At the MACE-MPA-0 (machine-learned potential) level, Nb2Ta2AsN3 (Pmm2) (remark: doubtful: it relaxed to a cell whose proportions differ from the given one's by over 8%; without LO-TO splitting) shows a highest zone-center phonon of 444 cm-1.